First-principles data

According to transition-state theory on rev-vdW-DF2//r²SCAN+rVV10, the reaction O-H* + SiHCl3 → O-SiCl3* + H2 (first ligand exchange) on (101)-oriented alpha-cristobalite SiO$_{2}$ with a silanol number of 4.9 OH/nm2 (all single silanols) (calculated in a cell of 1.63 square nanometers) (remark: r2SCAN+rVV10 missed its lab check on barriers) has a common logarithm of the rate coefficient in s⁻¹ for reaction from the adsorbed state at T = 300 °C of -0.1 and a common logarithm of the rate coefficient in s⁻¹ for reaction from the adsorbed state at T = 400 °C of 1.6.

According to transition-state theory on ωB97M-V//r²SCAN+rVV10, the ligand transfer F* + AlCl(CH3)2 → Cl* + AlF(CH3)2, which hands Cl to a top Al atom (originally bonded to 2 O and 2 F) on amorphous Al$_{2}$O$_{3}$ surface with an F coverage of 7.2 nm⁻² (simulation cell with a 1.11 nm² cross-section parallel to the surface) (remark: r2SCAN+rVV10 missed its lab check on barriers; a higher saddle may lie on the way; one patch of a glass that a learned potential made; the products lie above the transition state; the surface is metastable, as it has a lower form) has a log10 of the unimolecular rate constant in s⁻¹ at 150 °C, adsorbed state to transition state of 3.6, a log10 of the unimolecular rate constant in s⁻¹ at 250 °C, adsorbed state to transition state of 5.4 and a log10 of the unimolecular rate constant in s⁻¹ at 350 °C, adsorbed state to transition state of 6.6.

At the transition-state theory on HSE06-D3(BJ)//r²SCAN+rVV10 with a ωB97M-V cluster correction level, the reaction O-H* + MoO2Cl2 → O-MoO2Cl* + HCl (first ligand exchange) on Si(100)-(2×1), with one OH and one H on each dimer, and every OH on the same side of the row (1.18 nm² cell) (remark: r2SCAN+rVV10 missed its lab check on barriers) shows a log10 of the rate coefficient in s⁻¹ for crossing the barrier out of the adsorbed state at 400 °C of 8.2.

At the transition-state theory on r²SCAN+rVV10 level, the reaction Bi (adatom) + Ge (top layer) → Bi (top layer) + Ge (adatom) (an adatom's exchange into the top layer) on 2×1 reconstruction of the clean Ge(001) surface (cell cross-section 2.56 nm² parallel to the surface) (remark: not checked against measurements) shows a decadic logarithm of the kinetic constant for passing over the barrier, k in s⁻¹, at 300 °C of 5.3, a decadic logarithm of the kinetic constant for passing over the barrier, k in s⁻¹, at 400 °C of 6.4 and a decadic logarithm of the kinetic constant for passing over the barrier, k in s⁻¹, at 500 °C of 7.2.

At the transition-state theory on rev-vdW-DF2//r²SCAN+rVV10 level, the etch step *IrF3 + *F → IrF4(g) (the Ir is an adatom, and takes F from the terrace) on Ir(111) with a terrace F coverage of 3.9 nm⁻² (simulation cell with a 1.02 nm² cross-section parallel to the surface) (remark: not checked against measurements; a higher saddle may lie on the way; a structure isn't fully relaxed; the products lie above the transition state) shows a decimal logarithm of the rate constant for surmounting the barrier (s⁻¹) at T = 25 °C of -0.9, a decimal logarithm of the rate constant for surmounting the barrier (s⁻¹) at T = 250 °C of 4.8 and a decimal logarithm of the rate constant for surmounting the barrier (s⁻¹) at T = 600 °C of 7.9.

According to transition-state theory on rev-vdW-DF2//r²SCAN+rVV10, the reaction H* + H* → H2(g) (recombinative desorption) at the two atoms of one dimer (Si-H and Si-H) on Ge(001) 2×1 surface with the first layer replaced by Si, without co-adsorbates (cell cross-section 2.56 nm² parallel to the surface) (remark: r2SCAN+rVV10 missed its lab check on barriers) has a decadic logarithm of the kinetic constant for passing over the barrier, k in s⁻¹, at 300 °C of -5.7, a decadic logarithm of the kinetic constant for passing over the barrier, k in s⁻¹, at 400 °C of -2.9 and a decadic logarithm of the kinetic constant for passing over the barrier, k in s⁻¹, at 500 °C of -0.7.

According to transition-state theory on rev-vdW-DF2//r²SCAN+rVV10, the reaction NH2* + H2S → SH* + NH3 (surface group's replacement) on AlN(10-10) surface with one NH$_{2}$ bonded to each topmost Al atom and one H to each topmost N atom (calculated in a cell of 0.93 square nanometers) (remark: not checked against measurements) has a log10 of the rate constant of crossing the barrier in s⁻¹ (from an intermediate, 300 °C) of 2.4 and a log10 of the rate constant of crossing the barrier in s⁻¹ (from an intermediate, 400 °C) of 3.9.

According to transition-state theory on HSE06-D3(BJ)//r²SCAN+rVV10 with a ωB97M-V cluster correction, the reaction N-H* + MoCl5 → N-MoCl4* + HCl (first ligand exchange) on β-Si$_{3}$N$_{4}$ (0001) surface with NH$_{2}$ and NH densities of 6.0 and 6.0 nm⁻², respectively (cell cross-section 1.50 nm² parallel to the surface) (remark: r2SCAN+rVV10 missed its lab check on barriers; a lower path may exist) has a log10 of the rate coefficient in s⁻¹ for crossing the barrier out of the adsorbed state at 100 °C of 9.5, a log10 of the rate coefficient in s⁻¹ for crossing the barrier out of the adsorbed state at 200 °C of 10.0, a log10 of the rate coefficient in s⁻¹ for crossing the barrier out of the adsorbed state at 300 °C of 10.3 and a log10 of the rate coefficient in s⁻¹ for crossing the barrier out of the adsorbed state at 400 °C of 10.5.

According to transition-state theory on HSE06-D3(BJ)//r²SCAN+rVV10, the reaction NH2* + H* → NH3(g) (recombinative desorption) at two neighbouring top atoms (Ga-NH2 and Ga-H) on otherwise hydrogen-covered GaN (0001) face with a single Al atom incorporated at the closest equivalent outermost-layer site not directly bonded to the reaction center (H coverage of 3/4 monolayer, surface supercell of 1.05 nm²) (remark: r2SCAN+rVV10 missed its lab check on barriers; the products lie above the transition state; the surface rearranged as it relaxed) has a common logarithm of the rate constant in s⁻¹ for going from the path's initial state over the barrier at 700 °C of 5.0, a common logarithm of the rate constant in s⁻¹ for going from the path's initial state over the barrier at 900 °C of 6.5 and a common logarithm of the rate constant in s⁻¹ for going from the path's initial state over the barrier at 1100 °C of 7.6.

According to transition-state theory on RPBE//r²SCAN+rVV10, the reaction O-H* + TiCl4 → O-TiCl3* + HCl (first ligand exchange) on hydroxylated monoclinic HfO$_{2}$(-111) surface with terminal and bridging OH densities of 2.3 and 2.3 nm⁻², respectively (cell cross-section 1.31 nm² parallel to the surface) (remark: r2SCAN+rVV10 missed its lab check on barriers; a lower path may exist) has a log10 of the rate coefficient in s⁻¹ for crossing the barrier out of the adsorbed state at 100 °C of 4.8.

According to transition-state theory on r²SCAN+rVV10, the reaction SiCl2(g) → SiCl2* (addition to dangling bonds; the Si atom bridges the two sites) at two neighbouring atoms of a step's edge (bare C and bare C) on otherwise H-covered 4H-SiC(0001) with bilayer steps (2.62 nm² cell) (remark: this method missed its lab check on barriers; a lower path may exist; a spin crossing wasn't calculated; other bonds change too) has a log10 of the rate coefficient in s⁻¹ for crossing the barrier out of the adsorbed state at 1100 °C of 12.5, a log10 of the rate coefficient in s⁻¹ for crossing the barrier out of the adsorbed state at 1350 °C of 12.6 and a log10 of the rate coefficient in s⁻¹ for crossing the barrier out of the adsorbed state at 1600 °C of 12.6.

At the transition-state theory on HSE06-D3(BJ)//r²SCAN+rVV10 level, the reaction SiH3CH3(g) → SiH2CH3* + H* (dissociative adsorption) at the two atoms of one dimer (bare Si and bare Si) on clean Si(001)-2×1 with one Sb atom at the nearest top-layer site of the same type, not bonded to the site (cell cross-section 2.36 nm² parallel to the surface) (remark: r2SCAN+rVV10 missed its lab check on barriers) shows a log10 of the rate coefficient in s⁻¹ for crossing the barrier out of the adsorbed state at 800 °C of 10.7 and a log10 of the rate coefficient in s⁻¹ for crossing the barrier out of the adsorbed state at 1000 °C of 10.9.

At the transition-state theory on HSE06-D3(BJ)//r²SCAN+rVV10 with a ωB97M-V cluster correction level, the reaction Sn (second layer) + Si (top layer) → Sn (top layer) + Si (second layer) (direct exchange between the top two layers; the two bonded atoms swap places directly, with no adatom or vacancy to help) on H/Si(001)-(2×1) with ε∥ = −1.5% (cell cross-section 2.29 nm² parallel to the surface) (remark: not checked against measurements) shows a decadic logarithm of the kinetic constant for passing over the barrier, k in s⁻¹, at 400 °C of -11.0, a decadic logarithm of the kinetic constant for passing over the barrier, k in s⁻¹, at 600 °C of -5.3, a decadic logarithm of the kinetic constant for passing over the barrier, k in s⁻¹, at 800 °C of -1.7 and a decadic logarithm of the kinetic constant for passing over the barrier, k in s⁻¹, at 1000 °C of 0.8.

According to transition-state theory on rev-vdW-DF2//r²SCAN+rVV10, the reaction N (adatom) + P (top layer) → N (top layer) + P (adatom) (an adatom's exchange into the top layer) on clean InP (110) facet (cell cross-section 1.47 nm² parallel to the surface) (remark: not checked against measurements; its electronic state is in doubt) has a log10 of the rate constant in s⁻¹ from an intermediate at 400 °C of 0.0, a log10 of the rate constant in s⁻¹ from an intermediate at 550 °C of 2.4 and a log10 of the rate constant in s⁻¹ from an intermediate at 700 °C of 4.0.

According to transition-state theory on RPBE//r²SCAN+rVV10, the reaction O-HfCl3* + H2O → O-HfCl2(OH)* + HCl (co-reactant's ligand exchange; following O-H* + HfCl4 → O-HfCl3* + HCl; the grafted Hf is bonded to two O and one OH of the surface) on hydroxylated monoclinic ZrO$_{2}$(001) surface with a bridging OH density of 7.5 nm⁻² (cell cross-section 1.07 nm² parallel to the surface) (remark: r2SCAN+rVV10 missed its lab check on barriers; a higher saddle may lie on the way; a lower path may exist; other bonds change too; the barrier may be largely the molecule's release from another site; the products lie above the transition state) has a log10 of the rate coefficient in s⁻¹ for crossing the barrier out of the adsorbed state at 400 °C of 2.8.

At the transition-state theory on ωB97M-V//r²SCAN+rVV10 level, the reaction O-H* + AlCl3 → O-AlCl2* + HCl (first ligand exchange) on hydroxylated wurtzite ZnO(0001), OH_br density = 5.6 nm⁻² (br = bridging) (cell cross-section 1.08 nm² parallel to the surface) (remark: r2SCAN+rVV10 missed its lab check on barriers; the polar slab has an unscreened field) shows a log10 of the rate constant in s⁻¹ from an intermediate at 100 °C of -14.7, a log10 of the rate constant in s⁻¹ from an intermediate at 200 °C of -8.6, a log10 of the rate constant in s⁻¹ from an intermediate at 300 °C of -4.7 and a log10 of the rate constant in s⁻¹ from an intermediate at 400 °C of -1.9.

According to transition-state theory on HSE06-D3(BJ)//r²SCAN+rVV10, the ligand transfer F* + AlCl3 → Cl* + AlFCl2, which hands Cl to a top Ga atom (originally bonded to 3 F and 2 O) on (010) surface of fluorinated β-Ga$_{2}$O$_{3}$, 11.6 F atoms/nm² (simulation cell with a 1.37 nm² cross-section parallel to the surface) (remark: r2SCAN+rVV10 missed its lab check on barriers; a higher saddle may lie on the way; the products lie above the transition state; the surface is metastable, as it has a lower form) has a log10 of the unimolecular rate constant in s⁻¹ at 150 °C, adsorbed state to transition state of 4.4, a log10 of the unimolecular rate constant in s⁻¹ at 250 °C, adsorbed state to transition state of 6.0 and a log10 of the unimolecular rate constant in s⁻¹ at 350 °C, adsorbed state to transition state of 7.1.

At the transition-state theory on r²SCAN+rVV10 level, the reaction AsH3(g) → AsH2* + H* (dissociative adsorption) at the two atoms of one dimer (bare Si and bare Si) on clean Si0.75Ge0.25(001)-2×1, strained to the lattice of Si (−1.0%) (2.36 nm² cell) (remark: this method missed its lab check on barriers; one random arrangement of the alloy) shows a log10 of the rate coefficient in s⁻¹ for crossing the barrier out of the adsorbed state at 1000 °C of 10.4.

At the transition-state theory on r²SCAN+rVV10 level, the etch step *MoF3 + *F → MoF4(g) (the Mo is an adatom, and takes F from the terrace) on Mo(110) with 8.0 F per nm² on its terrace (1.12 nm² cell) (remark: not checked against measurements; the products lie above the transition state) shows a decimal logarithm of the rate constant for surmounting the barrier (s⁻¹) at T = 25 °C of 6.9, a decimal logarithm of the rate constant for surmounting the barrier (s⁻¹) at T = 250 °C of 9.4 and a decimal logarithm of the rate constant for surmounting the barrier (s⁻¹) at T = 600 °C of 10.7.

According to transition-state theory on ωB97M-V//r²SCAN+rVV10, the ligand transfer F* + AlCl(CH3)2 → CH3* + AlFCl(CH3), which hands CH3 to a top In atom (originally bonded to 3 O and 3 F) on fluorinated bixbyite In$_{2}$O$_{3}$(111) with 3.4 F/nm² (simulation cell with a 1.78 nm² cross-section parallel to the surface) (remark: r2SCAN+rVV10 missed its lab check on barriers; a higher saddle may lie on the way; the barrier may be largely the molecule's release from another site; the products lie above the transition state) has a log10 of the unimolecular rate constant in s⁻¹ at 150 °C, adsorbed state to transition state of -8.4, a log10 of the unimolecular rate constant in s⁻¹ at 250 °C, adsorbed state to transition state of -4.4 and a log10 of the unimolecular rate constant in s⁻¹ at 350 °C, adsorbed state to transition state of -1.7.